Computed values

Task: estimate the r²SCAN+rVV10 result for hexagonal boron nitride.
Answer: electron band mass 0.54 m_0

Q: What does PBEsol give for B2 Ca1 Ge1 O6 in R-3?
A: The electron band mass is 1.36 m_0.

Task: estimate the PBEsol result for SrBiO3 in P21/c (+1.5% biaxial strain in the (010) plane).
Answer: electron band mass 0.40 m_0

Q: What does r2SCAN give for magnesium orthotitanate in Imma?
A: The electron band mass is 1.71 m_0.

Q: What does HSE06 give for Al1 As1 Ga1 P1 in P3m1 ((0001)-plane biaxial strain: -1.5%)?
A: The electron band mass is 0.26 m_0.

Task: estimate the r2SCAN result for Cs2 Li2 Ni1 Pd1 Se4 in Pmm2.
Answer: electron band mass 0.70 m_0

Task: estimate the MS2 result for ordered GeS₀.₅Se₀.₅ in Pmn2₁ ((010) plane strained biaxially by +1.6%, remaining dimensions unchanged).
Answer: electron band mass 0.62 m_0

Task: estimate the optB88-vdW result for Se5 Sn1 Zn4 in I-4m2 (remark: doubtful).
Answer: electron band mass 0.46 m_0